hexagonal Ru (P6₃/mmc), defect pair of titanium and off-center chlorine, each replacing one ruthenium atom,, supercell size: 96 sites
functional: RPBE on rescaled r2SCAN geometries
remark: not checked against measurements; may include binding to the vacancy beside Cl; only an order of magnitude, with no vibrational entropy
log10 of the equilibrium pairing constant (the pairs' concentration over the product of the lone atoms', all per host atom, in dilute solution at 100 °C): 5.1
log10 of the equilibrium pairing constant (the pairs' concentration over the product of the lone atoms', all per host atom, in dilute solution at 400 °C): 3.1